First-principles data

r2SCAN+rVV10 gives CH5O3P (P21/c, monoclinic) a hole eff. mass (b direction) of 8.4 m_e and a m_h at 3° to [001] of 18 m_e.